Calculated properties

Task: estimate the r²SCAN result for BiTlF6 [Fm-3m] (-1.2% [001] uniaxial strain).
Answer: conduction-band effective mass 0.43 mₑ

Q: What does revTPSS give for ScAl2GaN4 [Cmmm]?
A: The conduction-band effective mass is 0.51 mₑ.

Q: What does LDA give for C6H2Cl2N2O [P212121] (cell parameters taken from C6H2Br2N2O) (remark: doubtful: the result may have an error that comes from the set-up or the analysis)?
A: The conduction-band effective mass is 5.02 mₑ.

Task: estimate the TM result for C3H9ClSn [P21/m] (pressurized to 2 GPa) (remark: doubtful).
Answer: conduction-band effective mass 0.60 mₑ

Task: estimate the PBEsol result for Zn4SSeTe2 [I-42m].
Answer: conduction-band effective mass 0.10 mₑ

Task: estimate the PBEsol result for Na2SeS [P63mc] ((10-10) in-plane biaxial strain of +1.6%).
Answer: conduction-band effective mass 0.32 mₑ

Task: estimate the PBEsol result for CuAlW2O8 [P-3m1].
Answer: conduction-band effective mass 2.27 mₑ

Task: estimate the mTASK result for CdHgS2 [Pna21] (+0.75% biaxial strain in the (001) plane).
Answer: conduction-band effective mass 0.16 mₑ

Q: What does r2SCAN+rVV10 give for Mo4SeTe7 [P3m1] (-2.4% biaxial strain in the (0001) plane) (remark: doubtful: two programs disagree under rev-vdW-DF2)?
A: The conduction-band effective mass is 0.51 mₑ.

Q: What does rVV10 give for C6Br6 [P21/c] (+1.5% biaxial (100) strain at constant perpendicular cell length)?
A: The conduction-band effective mass is 0.54 mₑ.

Task: estimate the MS1 result for Mg6TiO8 [Fm-3m] (ε = +2% along [001], all other strain components zero) (remark: doubtful).
Answer: conduction-band effective mass 3.08 mₑ

Task: estimate the TASK result for CTe2 [Pbcn] (pressurized to 0.5 GPa) (remark: doubtful).
Answer: conduction-band effective mass 0.69 mₑ

Task: estimate the HSE06+D3 result for ZrSnPtS6 [P3m1].
Answer: conduction-band effective mass 0.60 mₑ

Q: What does r²SCAN give for InGa2Al3As6 [P3m1] (ε = +1.6% along [11-20], all other strain components zero)?
A: The conduction-band effective mass is 0.16 mₑ.

Q: What does HSE06 give for AuInS2 [P42/m]?
A: The conduction-band effective mass is 1.24 mₑ.

Task: estimate the HLE17 result for YTaN2O [C2/m] (remark: doubtful).
Answer: conduction-band effective mass 0.49 mₑ

Task: estimate the PBEsol result for HMnOI [Pmc21] (-3% biaxial strain in the (010) plane).
Answer: conduction-band effective mass 0.44 mₑ

Q: What does PBEsol give for tetragonal BaMoO4 (ε = +3% along [100], all other strain components zero) (remark: doubtful)?
A: The conduction-band effective mass is 2.28 mₑ.

Q: What does PBEsol give for Au2ZnSiSeTe3 [P1] (remark: doubtful)?
A: The conduction-band effective mass is 0.27 mₑ.

Task: estimate the PBEsol result for KRb5Cu2Br4 [C2/m] (remark: doubtful).
Answer: conduction-band effective mass 0.74 mₑ

Q: What does r²SCAN give for Y2Si2O7 [P21/m] ((010) in-plane biaxial strain of -0.5%)?
A: The conduction-band effective mass is 0.49 mₑ.

Measurements on Ar (Fm-3m) find an electron mass of 0.5 m_e (solid, from Wannier series of Xe impurity, impurity exciton spectra).
Q: What does HSE06+D3 give for fcc Ar?
A: The conduction-band effective mass is 0.60 mₑ.

Q: What does PBEsol+D3 give for Ag3TeS3F [R3m]?
A: The conduction-band effective mass is 0.59 mₑ.

Task: estimate the rev-vdW-DF2 result for Cu2TeBr6 [R-3].
Answer: conduction-band effective mass 0.52 mₑ